Simulation summary

| crystal | theory | remark | adsorption Gibbs free energy ΔG$_{ads}$(T, p) at T = 200 °C and p = 10 Pa, harmonic approximation [eV] | adsorption Gibbs free energy ΔG$_{ads}$(T, p) at T = 300 °C and p = 10 Pa, harmonic approximation [eV] | adsorption Gibbs free energy ΔG$_{ads}$(T, p) at T = 400 °C and p = 10 Pa, harmonic approximation [eV] |
|---|---|---|---|---|---|
| O$_2$/RuAl(110) with mixed Al/Ru termination | r²SCAN+rVV10//rev-vdW-DF2 | the same calculation in rev-vdW-DF2 missed its lab check on binding energies; some starts fell apart, so it may be short-lived; the slab's lower magnetic state isn't used | -0.97 | -0.72 | -0.48 |